{"compound": "TiSe2", "system": "Bi-for-Ti substitution in a sheet, 14.3% Bi", "method": "PBEsol", "DOS within ~0.4 eV of EF [states/eV per atom]": 0.206}
{"compound": "ordered Ta0.5Nb0.5Ga3", "space_group": "C2/m", "method": "PBE", "DOS within ~0.4 eV of EF [states/eV per atom]": 0.229}
{"compound": "ordered TiS1.5Se0.5", "space_group": "P3m1", "method": "r2SCAN+rVV10", "remark": "doubtful: the average over energy may be far from the value at the Fermi level itself, and can even change the other way", "DOS within ~0.4 eV of EF [states/eV per atom]": 0.270}
{"compound": "Zr3Ag", "space_group": "P4/mmm", "system": "under -1% of biaxial strain in the (001) plane", "method": "PBEsol", "DOS within ~0.4 eV of EF [states/eV per atom]": 1.214}